{"formula": "CrAl3 (0001)", "sg": "#194", "case": "6.8 Å thin film", "xc": "r2SCAN", "remark": "doubtful", "E_surf [J/m^2]": 1.10}